crystal, case, method, remark, "absolute IR intensity A per cell (E ∥ surface, both directions summed) [km/mol]"
otherwise H-terminated Si(110), "band of the wag of GeH2 bonded to Ge and Si (mixed with the bend of SiH bonded to three Si; one mode per cell) at the reacting site after the step Ge2H6(g) → Ge2H5* + H* (at two bonded surface atoms (bare Si and bare Si)), 1.3 nm² per periodic cell", PBEsol, "not checked against measurements; the product may have lower forms; rough, from few k-points", 190